According to r2SCAN, crystalline TaZrC2 on amorphous HfO2 (remark: a learned potential made the glass; this method failed its lab check) has an eWF of 3.877 eV.
At the r2SCAN level, crystalline Ti3MoC4 deposited on a-HfO2, with 2 O/nm² at the interface (remark: a learned potential made the glass; this method failed its lab check) shows an eWF of 5.416 eV.
At the r2SCAN level, crystalline RuW deposited on a-HfSiO4 (remark: a learned potential made the glass; this method failed its lab check) shows an eWF of 4.526 eV.
According to r2SCAN, crystalline RuTi on amorphous HfO2 with 7 O/nm² between them (remark: a learned potential made the glass; this method failed its lab check) has an eWF of 4.304 eV.